Within LAK on r2SCAN geometries, an O atom (bonded to 2 Ga and 1 Zn; 3.44 Å from the defect) at interstitial H (charge -1; as a hydroxyl; nearest metals Ga at 2.6 Å, In at 2.9 Å, In at 3.0 Å, Ga at 3.8 Å and Zn at 3.8 Å) in low-density a-InGaZnO₄ (ρ = 4.75 g/cm³) (remark: such values missed their lab check; a learned potential made the glass; metals trap two of the electrons, and in HSE06 such forms are almost never as stable as charge +1) is found to have a ¹⁷O quadrupole coupling constant (C_Q) of 4.98 MHz.